| compound | symmetry | functional | conduction-band effective mass [m0] |
|---|---|---|---|
| CsLi2VO4 | I-42m | LMBJ | 4.71 |
| lithium aluminum selenide | I4/mcm, #140 | r2SCAN meta-GGA | 0.24 |